{"formula": "gas-phase dissociative ionization e⁻ + (CH2SiH2)2 → C2H7Si2 (SMILES [CH]1[SiH2]C[SiH2]1) + H⁺ + 2 e⁻", "case": "parent molecule: 1,3-disilacyclobutane", "xc": "r²SCAN-D4//ωB97X-D3(BJ)", "remark": "not checked against measurements", "thermochemical threshold energy at 0 K [eV]": 17.59}
{"formula": "gas-phase reaction [BH2Me]2 → 2 BH2Me", "xc": "ωB97M(2)//PBE0-D3(BJ)", "remark": "not checked against measurements", "dissociation enthalpy at 298 K [kJ/mol]": 134.8}
{"formula": "Mo3Zr surface alloy on Mo(110), confined to the top layer", "xc": "r²SCAN+rVV10", "remark": "the added element's arrangement is assumed", "d-band centre of top-layer Mo relative to the Fermi level [eV]": -0.04, "d-band centre of top-layer Zr relative to the Fermi level [eV]": 1.48}
{"formula": "MoCl₃(NH₂) + Cl⁻ channel of DEA to gaseous MoCl₄(NH₂)", "xc": "r²SCAN-D4//ωB97X-D3(BJ)", "remark": "not checked against measurements", "thermochemical threshold energy at 0 K [eV]": -0.83}
{"formula": "cyclo[C(CH(CH₃)₂)CH₂CH₂CH(CH₃)CH₂CH₂]/Ru(101̄1) adsorption system", "xc": "rev-vdW-DF2", "shortest bond from adsorbate H to surface Ru [Å]": 1.78, "shortest bond from adsorbate C to surface Ru [Å]": 2.17, "longest C-C bond length within the adsorbate [Å]": 1.54, "longest C-H bond length within the adsorbate [Å]": 1.32}
{"formula": "neutral Si atom interacting with a neutral Y atom in vacuum", "case": "different orbitals for different spins, lowest state found", "xc": "scalar-relativistic r²SCAN", "expectation value of S² (1.1 Å apart)": 0.76, "expectation value of S² (1.2 Å apart)": 0.76, "expectation value of S² (1.3 Å apart)": 0.76, "expectation value of S² (1.4 Å apart)": 0.76, "expectation value of S² (1.5 Å apart)": 0.75, "expectation value of S² (1.6 Å apart)": 0.76}
{"formula": "Si(111)–CH₃ at 100% coverage of the Si atop sites", "case": "band of the symmetric C-H stretch of CH3 bonded to Si (9 modes per cell), lateral cell size 1.2 nm²", "xc": "rev-vdW-DF2", "remark": "not checked against measurements", "infrared intensity (per cell, field normal to the surface) [km/mol]": 22}
{"formula": "InGaZnO₄ (amorphous)", "case": "O atom (bonded to 1 Ga and 3 Zn; 3.66 Å from the defect) at interstitial H (charge -1; as a hydroxyl; nearest metals Zn at 2.6 Å, Zn at 2.7 Å, In at 2.7 Å, In at 2.9 Å and Zn at 3.4 Å)", "xc": "r²SCAN", "remark": "such values missed their lab check; a learned potential made the glass; it may ionize in a larger cell; metals trap two of the electrons, and in HSE06 such forms are almost never as stable as charge +1", "quadrupole coupling C_Q of ¹⁷O [MHz]": 1.93, "field-gradient asymmetry η": 0.80}